Calculated properties

## bcc Mo(110)/cubic Si(110) junction
r2SCAN+rVV10 results
shortest nearest-neighbour distance across the interface: 2.42 Å
dipole potential step across the interface: -0.15 eV

## marcasite-type NiSb2(010)/rhombohedral TiNb3O6(10-11) interface
r2SCAN+rVV10 with HSE06 band edges results
remark: this method failed a lab check: a barrier's change between two metals on one substrate
E_c − E_F at the interface: 0.72 eV
E_F − E_v at the interface: 0.63 eV

## tin occupying the germanium site at the interface of GaAs grown on (001)-oriented germanium, 1.55×10¹⁴ per cm²
HSE06 results
impurity energy at the interface relative to the Ge interior: -0.19 eV
change in ΔE_v and ΔE_c (GaAs − Ge): -0.01 eV

## a-SiO2 covered by Mo3Be
r²SCAN results
remark: a learned potential made the glass
EWF: 4.091 eV
work function Φ of the detached electrode: 4.008 eV